1. (0001) face of β-Si3N4 with 6.0 × 10¹⁴ OH/cm² and 6.0 × 10¹⁴ NH/cm², recoil ejection of NH from the surface, single 11.47 eV recoil event, entire NH fragment knocked perpendicularly away from the surface, initially held by 2 N–Si bonds with its N atom 1.35 Å lower than the highest atom, lateral cell area 1.50 nm², 0 K: r²SCAN molecular dynamics outward normal displacement Δz of NH at 59.51 fs 3.52 Å, outward normal displacement Δz of NH at 74.95 fs 4.01 Å, outward normal displacement Δz of NH at 91.82 fs 4.52 Å